First-principles data

When tetragonal Ga1 O4 Os1 (space group I4₁md, #109) is calculated with r²SCAN, the n(Ga 4s) per atom summed over filled states is 0.5, the Ga 4s-band center vs. EF (occupied states) is -7.56 eV, the n(Ga 4p) per atom summed over filled states is 0.7, the Ga 4p-band center vs. EF (occupied states) is -5.78 eV, the n(Os 5d) per atom summed over filled states is 5.3 and the Os 5d-band center vs. EF (occupied states) is -4.79 eV.
We ran r²SCAN on BaZn2Ge2 (space group I4/mmm) and found that its n(Ge 4p) per atom summed over filled states is 3.8 and its Ge 4p-band center vs. EF (occupied states) is -2.93 eV.